Task: estimate the r²SCAN+rVV10 result for Ta4Pd3Te16 (space group C2/m).
Answer: interband ε2 (3 eV) 12 and interband ε2 (5 eV) 8.9

Task: estimate the r2SCAN result for Ca2MgPt4Sn3 (space group P-4m2).
Answer: unscreened plasma energy of free electrons 4.54 eV, least unscreened plasma energy over polarisations 3.46 eV, lowest plasmon 12.31 eV, plasmonic quality −ε1/ε2 at 633 nm 0.97, sunlight absorbed by an opaque piece 35 % and daylight through a 10 nm film 45 %

Task: estimate the r²SCAN+U result for CoSc2IrO8 (space group Cmmm).
Answer: quadrupole coupling size (Sc) 9.92 MHz and highest NQR line (Sc) 2.08 MHz

Task: estimate the r2SCAN result for MgRu2O6 (space group P42/mnm).
Answer: mean Bader charge (Mg) 1.77 e, mean Bader charge (Ru) 2.17 e and mean Bader charge (O) -1.02 e

Task: estimate the r²SCAN+U result for Sr2V(BO3)2 (space group R-3m).
Answer: hole mass (in the ab plane) 5.0 m_e and hole mass (along c) 5.8 m_e

Q: What does r2SCAN give for AgPtScO4 (space group Imma)?
A: The shear modulus is 34.2 GPa, the Young's modulus is 95.0 GPa, the Poisson ratio is 0.39, the density is 7.53 g/cm³, the hydrostatic bulk modulus is 141 GPa and the universal anisotropy index is 0.73.

Task: estimate the r2SCAN result for FeNi5Pd2 (space group I4/mmm).
Answer: unscreened plasma energy of free electrons 5.92 eV, least unscreened plasma energy over polarisations 5.39 eV, plasmonic quality −ε1/ε2 at 633 nm 0.80, sunlight absorbed by an opaque piece 27 %, daylight through a 10 nm film 20 % and width of hyperbolic range 0.00 eV

Q: What does r2SCAN give for TiWNi6 (space group P-6m2)?
A: The electrons per atom (filled shells, Ti 3d) is 2.9, the band centre from the Fermi level (filled shells, Ti 3d) is -2.91 eV, the electrons per atom (filled shells, W 5d) is 5.1, the band centre from the Fermi level (filled shells, W 5d) is -3.71 eV, the electrons per atom (filled shells, Ni 3d) is 8.8 and the band centre from the Fermi level (filled shells, Ni 3d) is -2.45 eV.

Q: What does r2SCAN give for Ca4ScS5 (space group I4/mmm)?
A: The plasma frequency is 2.36 eV, the rms Fermi velocity is 4.90 ×10⁵ m/s, the resistivity times mean free path is 45.1 ×10⁻¹⁶ Ω m², the lowest plasma frequency is 0.82 eV, the highest plasma frequency is 2.84 eV and the resistivity times mean free path along best axis is 31.8 ×10⁻¹⁶ Ω m².

Q: What does r2SCAN give for LaMnCuP2 (space group I-4m2)?
A: The nearest neighbours (Cu–P) is 2.38 Å, the nearest neighbours (Mn–P) is 2.38 Å and the nearest neighbours (La–P) is 3.18 Å.

Q: What does r2SCAN give for Ca2ScAg2 (space group P4/mbm)?
A: The unscreened plasma energy of free electrons is 2.64 eV, the least unscreened plasma energy over polarisations is 2.26 eV, the lowest plasmon is 4.34 eV, the width of clear window above plasmon is 0.00 eV, the plasmonic quality −ε1/ε2 at 633 nm is 0.68 and the sunlight absorbed by an opaque piece is 33 %.

Q: What does r2SCAN give for ordered Ba0.75Sr0.25SnO3 (space group Pmmm)?
A: The gap slope with pressure is 81.5 meV/GPa, the calculated gap slope with log volume is -13.1 eV and the hydrostatic bulk modulus is 160 GPa.